Computed values

## Y$_{5}$Si$_{3}$ [I4/mcm, No. 140]
DFT (r2SCAN) results
ρ × λ (worst axis): 41.9 ×10⁻¹⁶ Ω m²
transport spin polarization: 0.0 %

## Ti$_{2}$P [I4/mmm, No. 139]
DFT (r2SCAN) results
ρ × λ (worst axis): 29.5 ×10⁻¹⁶ Ω m²